DFT results

PBEsol predicts that quaternary Heusler MnCoNiSn (space group F-43m) has a formation energy of -0.10 eV/atom.

SevenNet-l3i5 (machine-learned potential) predicts that SrAl2Ga2S7 (space group P-1) has a formation energy of -1.10 eV/atom.